1. amorphous SiO$_2$ with a surface OH density of 4.1 nm⁻², reaction O-H* + O-Zr(OH)3* → (O)2Zr(OH)2* + H2O (condensation; following O-H* + ZrCl4 → O-ZrCl3* + HCl and then O-ZrCl3* + H2O → O-ZrCl2(OH)* + HCl and then O-ZrCl2(OH)* + H2O → O-ZrCl(OH)2* + HCl and then O-ZrCl(OH)2* + H2O → O-Zr(OH)3* + HCl; the grafted Zr is bonded to one O and one OH of the surface), periodic cell with a 1.45 nm² cross section: HSE06-D3(BJ)//r²SCAN+rVV10 (remark: may be largely strain; one patch of a glass that a learned potential made) theoretical post-reaction bandgap of the thin slab with surface states included and any volatile product desorbed 7.26 eV, ε$_{HOMO}$ of the product slab relative to the vacuum level after removal of any volatile product -8.69 eV, slab ε$_{LUMO}$ referenced to the vacuum level (after the step, any evolved gas removed) -1.44 eV
2. aqueous equilibrium [MoO2(HPO4)(OH)(H2O)2]⁻ ⇌ [MoO3(HPO4)]²⁻ + 2 H2O + H⁺, ligand, in any protonation state: phosphate: ωB97M-V/SMD//B3LYP-D4 with 12 explicit outer waters (remark: this method missed its lab check; the method's mean absolute error on like measurements is 1.6 log units) pK_a at 25 °C 3.2, standard Gibbs energy of reaction (Δ$_r$G°) at 25 °C 18.4 kJ/mol